DFT results

When InBiSb₄Te₉ [Cm, No. 8] is calculated with PET-MAD-S 1.6+D3(BJ) (machine-learned potential), the bulk modulus is 30 GPa. We ran PET-OMAD-S (machine-learned potential) on Sn4As3P [Pm-3m] and found that its bulk modulus is 74 GPa. When Ba2Bi2O2Se3 [C2/m] is calculated with SevenNet-l3i5 (machine-learned potential), the bulk modulus is 29 GPa. We ran PBEsol on ordered TaNSe₀.₂₅S₀.₇₅ [I4mm, No. 107] and found that its bulk modulus is 217 GPa. We ran MACE-MPA-0 (machine-learned potential) on ordered CaHf₀.₂₅Zr₀.₇₅S₃ [Pm, No. 6] and found that its bulk modulus is 52 GPa. When LiGeSiN₃ [Cm, No. 8] is calculated with PET-OMAD-S (machine-learned potential), the bulk modulus is 138 GPa. We ran PBEsol on ScYN₂ [C2/m, No. 12] and found that its bulk modulus is 184 GPa. Measurements on C (Fd-3m) find a bulk modulus of 440 GPa (diamond). When diamond (C) is calculated with PBEsol, the bulk modulus is 451 GPa.